Computed values

## GaAs/ZnS$_{0.125}$Se$_{0.5}$Te$_{0.375}$ heterojunction, coherently strained to (110)-oriented GaAs
HSE06 + SOC results
hole barrier from the first layer into the second: 0.345 eV
calculated first layer's gap: 1.304 eV
calculated second layer's gap: 1.980 eV